[AM05] FeCoB2 (iron cobalt boride) (Pmn21, No. 31): magnetic moment = 0.28 μB per atom
[PBE] LiMg6MnO8 (lithium magnesium manganese oxide) (P4/mmm, No. 123), (100) in-plane biaxial strain of +2%: magnetic moment = 0.25 μB per atom
[PBE+U] Li2MnVF7 (lithium manganese vanadium fluoride) (Imma, No. 74): magnetic moment = 0.27 μB per atom
[PBEsol] Ir2Co3Ni intermetallic (C2/m, No. 12), [001] axis strained uniaxially by +1.2%: magnetic moment = 0.92 μB per atom
[PBE] PtNi2 intermetallic (I4/mmm, No. 139), [110] axis strained uniaxially by -1.6%: magnetic moment = 0.55 μB per atom
[HSEsol] RuScAl2O6 (R3): magnetic moment = 0.10 μB per atom
[PW91] MnFePt intermetallic (P3m1, No. 156) (remark: not the ground state): magnetic moment = 2.09 μB per atom
[SCAN] Cr3GaO (chromium gallium oxide) (Pm-3m, No. 221), lattice fixed to that of Cr3GaN: magnetic moment = 0.65 μB per atom